First-principles data

| crystal | case | theory | remark | product-state length of the newly formed H–C bond [Å] | product-state length of the newly formed Ru–O bond [Å] |
|---|---|---|---|---|---|
| Si<sub>0.5</sub>Ge<sub>0.5</sub>(100) with OH on each dimer's Si and H on its Ge, on alternate sides of the row | reaction O-H* + Ru(tmm)(CO)3 → O-Ru(CO)3(tmm·H)* (Ru(tmm)(CO)3 = tricarbonyl(trimethylenemethane)ruthenium), 1.22 nm² surface unit cell | r2SCAN+rVV10 | one random arrangement of the alloy | 1.09 | 2.06 |